First-principles data

r²SCAN+rVV10 predicts that IrSbS (Pca21) has a density of 10.34 g/cm³, an energy above competing phases of -115 meV/atom and a cohesive energy of 5.05 eV/atom. In experiments on IrSbS (pyrite type, P213), the density is 10.45 g/cm³ (298 K, ordered, X-ray density). DFT (r2SCAN) gives bismuth niobium oxide (BiNbO5) (P21/c) a formation energy of -1.81 eV/atom.